Calculated properties

r2SCAN+rVV10 predicts that RuCp2 adsorbed on Ge(100)-(2×1), with one Cl on each dimer atom (coverage 0.78 per nm², intact) (remark: the gap nearly closes, so it's sensitive to the cell and method) has a minimum nonbonded Ru(ads)···Cl(surf) distance of 3.78 Å and a largest Ru-C bond length change upon adsorption of 0.014 Å.

r2SCAN+rVV10 predicts that (2,4-dimethylpentadienyl)(ethylcyclopentadienyl)ruthenium adsorbed on Si(100)-(2×1), with one Cl on each dimer atom (coverage 0.85 per nm², intact) (remark: the gap nearly closes, so it's sensitive to the cell and method) has a minimum nonbonded Ru(ads)···Cl(surf) distance of 3.76 Å, a largest Ru-C bond length change upon adsorption of -0.045 Å and a largest C-C bond length change upon adsorption of -0.015 Å.